First-principles data

| formula | space group | system | theory | remark | substitution energy [eV] |
|---|---|---|---|---|---|
| Hg4Te3S | P-43m | As_Te, 1 in 12 | PET-OMAD-S+D3(BJ) (machine-learned potential) | - | 0.77 |
| Al4TeSe2S | P3m1 | I substituting for Se (site 1 of 2), 1 in 8 | PBE+D3 | doubtful: it includes the strain energy of another functional's geometry | 1.17 |
| CdCaGeP2 | P63mc | Al_Cd, 1 in 6 | DFT (r2SCAN) | doubtful: it includes the strain energy of another functional's geometry | -1.09 |
| Al10MoNb | R-3 | Mn_Mo, 1 in 4 | DFT-PBE | - | 0.79 |
| AlGa5As4Sb2 | P1 | Cd_Ga (site 3 of 5), 1 in 10 | r²SCAN+rVV10 | doubtful: it includes the strain energy of another functional's geometry | 1.07 |
| InSc2N3 | P-3m1 | Ge_In, under +3% of biaxial strain in the (0001) plane ({111} on the underlying cubic axes), 1 in 4 | DFT (LDA) | - | 1.32 |
| Zn5S3Se2 | I-4m2 | Al_Zn (next to 4 S), 1 in 25 | MACE-MPA-0 (machine-learned potential) | - | -0.25 |
| GeSi2 | P-3m1 | Ga_Ge, 1 in 8 | DFT-PBE | - | 0.48 |
| rock-salt lead monotelluride | - | Se_Te, 1 in 16 | DFT (r2SCAN) | - | -0.20 |
| Sc4GeTe7 | P-3m1 | I_Te (site 4 of 4), 1 in 21 | rev-vdW-DF2 | - | 0.49 |
| GaNO4 | I-4 | Ge_Ga, 1 in 4 | PBE+D3(BJ) | doubtful: it includes the strain energy of another functional's geometry | 1.65 |
| beta-gallium monoselenide | P63/mmc | I_Se, under +2.4% of biaxial strain in the (0001) plane, 1 in 16 | r²SCAN+D3(BJ) | doubtful: it includes the strain energy of another functional's geometry | 1.43 |
| magnesium germanium nitride (MgGeN2) | R-3m | C_N, 1 in 14 | DFT (LDA) | doubtful: it includes the strain energy of another functional's geometry | 4.60 |
| LaAuO2 | P63/mmc | Mg_La, 1 in 8 | RPBE | doubtful: it includes the strain energy of another functional's geometry | 4.97 |
| cuprite red copper oxide | - | Zn_Cu, 1 in 16 | DFT (r2SCAN) | doubtful: it includes the strain energy of another functional's geometry | 0.38 |
| Mo3NaSe3 | P63/m | Li_Na, 1 in 4 | DFT (LDA) | doubtful: it includes the strain energy of another functional's geometry | 0.27 |